DFT results

## monoclinic Ca3Ge2As4 in P2_1/c, no. 14
r²SCAN results
average net Bader charge per Ca atom: 1.46 e
average net Bader charge per Ge atom: 0.37 e
average net Bader charge per As atom: -1.27 e